Calculated properties

Calculations on the MoO2(HBr)(NH2)Br adsorbate on the mixed molybdenum/nitrogen termination of beta-Mo2N(001) with rev-vdW-DF2 (remark: some starts fell apart, so it may be short-lived) yield an intra-adsorbate Mo–N bond length of 2.17 Å, an intra-adsorbate N–H bond length of 1.02 Å and a max. Mo-O bond length (adsorbate) of 1.87 Å.